| crystal | symmetry | system | theory | remark | result |
|---|---|---|---|---|---|
| unpassivated GaN(10-10) surface | - | etch step PF3(g) → F (on 1 Ga) + PF2 (on 1 Ga and 1 N), with the surface's Ga-N formed, and Ga-N parted (PF3 breaking its P-F bond), 0.99 nm² surface cell | r2SCAN+rVV10 | the saddle covers only a later part of the step | change in outward dipole moment per cell from the initial surface to the transition state -0.16 e Å |
| Co(CO)₃(NO) precursor or reactant on an unpassivated monoclinic ZrO₂(-111) surface | - | molecular adsorption, coverage 0.75 nm⁻² | rev-vdW-DF2//r2SCAN+rVV10 | not checked against measurements | Ead (negative values indicate attraction to the surface) -0.99 eV |
| amorphous InGaZnO₄ surface carrying 6.9 × 10¹⁴ OH/cm² | - | band of the W-F stretch of F bonded to W (one mode per cell) at the reacting site after the step O-WF5* + H2O → O-WF4(OH)* + HF (earlier: WF6 binds at O-H and loses F as HF), cell area 1.2 nm² | r2SCAN+rVV10 | one small patch, and a learned potential made the glass; the product may have lower forms | average interatomic distance in the bonds that stretch 1.911 Å; Cartesian force constant of the bonded pair projected onto the bond axis 17.8 eV/Å² |
| Mo | Im-3m | cleavage fracture on a (100) plane decorated with Pt_Mo substitutional defects, 2.52 Pt atoms/nm² (1 per 4 primitive surface cells), charge-neutral supercell, cleaved between atomic layers 1.58 Å apart | r²SCAN | r2SCAN probably overstates the clean faces' magnetism | rigid-body separation energy E_sep at a crack opening of 0.25 Å 0.352 J/m^2; rigid-body separation energy E_sep at a crack opening of 0.45 Å 0.970 J/m^2; rigid-body separation energy E_sep at a crack opening of 0.65 Å 1.705 J/m^2; rigid-body separation energy E_sep at a crack opening of 0.9 Å 2.632 J/m^2; rigid-body separation energy E_sep at a crack opening of 1.4 Å 4.190 J/m^2; rigid-body separation energy E_sep at a crack opening of 2.2 Å 5.624 J/m^2 |
| orthorhombic GeSe | - | interstitial Li atom (Liᵢ), each chemical potential set to the energy per atom of the pure element | r2SCAN+rVV10 with HSE06 band edges | a lower state may be missing; not checked against measurements | defect formation enthalpy with the Fermi energy at midgap -0.74 eV; most stable charge state with the Fermi level at midgap 1 e |
| OsAl | Pm-3m | Ga atom occupying an Al lattice site (GaAl), Δμi ≤ 0 and vacancy E_f ≥ 0 as the only bounds on the rich limits, no limits from other compounds | PBEsol on r2SCAN geometries | not checked against measurements | Ga impurity formation energy in the Os-rich limit, referenced to bulk Ga 0.13 eV; Ga impurity formation energy in the Al-rich limit, referenced to bulk Ga 0.84 eV |
| HfH(CH₃O)₃ + BH₃ → HfH₂(CH₃O)₂ + BH₂OCH₃ (gas-phase ligand exchange) | - | - | collision-limit rate theory on PW6B95-D3(BJ)//ωB97X-D3(BJ) | not checked against measurements; no saddle was found, and the real rate may be far lower; the pair may be trapped as a complex | upper limit to log₁₀ k at 100 °C (high-pressure limit, k in cm³ molecule⁻¹ s⁻¹) -11.7; upper limit to log₁₀ k at 200 °C (high-pressure limit, k in cm³ molecule⁻¹ s⁻¹) -10.7; upper limit to log₁₀ k at 300 °C (high-pressure limit, k in cm³ molecule⁻¹ s⁻¹) -10.1; upper limit to log₁₀ k at 400 °C (high-pressure limit, k in cm³ molecule⁻¹ s⁻¹) -9.7 |
| c-BN | - | Si atom occupying a B lattice site paired with a Si atom occupying a B lattice site (SiB–SiB), charge +1, spin 1/2, about C2v symmetry, nucleus: N with 4 B at 1.57 to 1.58 Å, 2.93 Å from the atom with the most spin | HSE | - | ¹⁴N isotropic hyperfine coupling constant 8.55 MHz; axial part b of the ¹⁴N hyperfine interaction (A∥ = a_iso + 2b) 0.76 MHz; quadrupolar coupling constant CQ for nitrogen-14 0.43 MHz; asymmetry parameter η 0.05; local spin population from Voronoi analysis 0.018 electrons; l = 0 projected spin population in the atom's PAW sphere 0.003 electrons |